Formula, Symmetry, Case, Theory, Result
Sr2ZnGe2O7 melilite, -, -, r²SCAN, electron–LO-phonon coupling constant α_e 2.40; electron polaron binding energy 121 meV; electron polaron effective mass 0.65 m_e; mean energy of the longitudinal polar phonons 49 meV
BaZrO3, I4/mcm, holes, r²SCAN + SOC, Seebeck coefficient α for a doping density of 1e+18/cm³ at room temperature 747 μV K⁻¹; Seebeck coefficient α for a doping density of 1e+19/cm³ at room temperature 549 μV K⁻¹; Seebeck coefficient α for a doping density of 1e+20/cm³ at room temperature 352 μV K⁻¹; Seebeck coefficient α for a doping density of 1e+21/cm³ at room temperature 164 μV K⁻¹
orthorhombic MgCd2S3, Cmc21, -, r²SCAN, "constant-volume specific heat (Cv, 298 K) 0.395 kJ/(kg K)"
2H-tungsten disulfide, -, electron carriers, PBEsol on HSE06 bands + SOC, "μ_drift (∥ a, 300 K) 200 cm² V⁻¹ s⁻¹; drift mobility along the c axis at room temperature 200 cm² V⁻¹ s⁻¹"